Calculated properties

We ran PBEsol (partly with r2SCAN force constants) + T-matrix and Boltzmann transport on Ti on B's site in cubic BAs (F-43m) (charge -1, 2 unpaired electrons, Ti relaxed off the site, like an interstitial beside a vacancy, no free-carrier scattering, 1e20 defects/cm³) (remark: the same calculation in r2SCAN missed its lab check on dopants that give free carriers; leaves out scattering by the defect's spin or reorientation; from a small supercell, whose images affect the defect strongly; sensitive to a small gap between the defect's levels) and found that its mean phonon-defect scattering rate from the mass change alone (1.5 THz) is 0.066 ns⁻¹, its mean phonon-defect scattering rate from the mass change alone (2 THz) is 0.23 ns⁻¹, its mean phonon-defect scattering rate from the mass change alone (3 THz) is 1.8 ns⁻¹, its mean phonon-defect scattering rate from the mass change alone (4 THz) is 12 ns⁻¹, its mean phonon-defect scattering rate from the mass change alone (6 THz) is 9.6 ns⁻¹ and its mean phonon-defect scattering rate from the mass change alone (8 THz) is 3.4 ns⁻¹. When a Ga atom (bonded to 5 O; 3.73 Å from the defect) at an O vacancy holding one H (charge -1; as H on metal; the missing O was bonded to 2 In, 1 Ga and 1 Zn; nearest metals In at 1.7 Å, Zn at 2.2 Å, Ga at 2.3 Å, In at 3.1 Å and Ga at 3.4 Å) in amorphous In-Ga-Zn oxide (In:Ga:Zn = 2:3:1) is calculated with LAK on r2SCAN geometries (remark: such values missed their lab check; a learned potential made the glass; it may ionize in a larger cell; metals trap two of the electrons, and in HSE06 such forms are almost never as stable as charge +1), the quadrupole coupling C_Q of ⁷¹Ga is 12.9 MHz.